r²SCAN gives a (001)-oriented La2NTe surface in P4/nmm (d_slab = 9.3 Å) a mean nearest-neighbour distance of 2.557 Å, a film thickness (nucleus to nucleus) of 6.121 Å and a min. internuclear distance of 2.164 Å.

HSE06 gives GaPSSe3 in P1 a unit-cell edge length a of 5.808 Å, a unit-cell edge length b of 5.912 Å and a c lattice constant of 6.126 Å.

HSE06 gives a (100)-oriented KPbF2Br surface in Cmcm (d_slab = 8.9 Å) a calculated electronic band gap of 4.99 eV.

HSE12s gives TaNb10 in C2/m a density of states within about 0.4 eV of the Fermi energy of 1.227 states/eV per atom.

HSE06 gives the (11-20) surface of Y4RuCu2Zn in R-3m (12.2 Å film) a workfunction of 3.24 eV.

HSEsol predicts that a neutral Zn-on-Ga antisite (ZnGa) in Mg3ZnGa4 in P-1 (simulation box of 32 atoms) has a density of states within about 0.4 eV of the Fermi energy of 0.295 states/eV per atom.

PBEsol predicts that a P dopant on a Se site (PSe) (site 4 of 4) in a sheet of Zr3TaSe8 (x_P = 12.5%) has a density of states within about 0.4 eV of the Fermi energy of 0.218 states/eV per atom.

HSE06 gives a (001)-oriented orthorhombic CsMnO4 surface in Pnma (d_slab = 4.0 Å) an E_surf of 0.08 J m-2.